Computed values

zircon-type EuCrO₄ / r²SCAN / highest spin magnetic moment among all atomic sites: 6.418 Bohr magnetons
monoclinic Co₃Pt₂Ni₄ in C2/m, (110) slab, slab thickness = 9.7 Å / HSE / theoretical energy band gap: 0.00 eV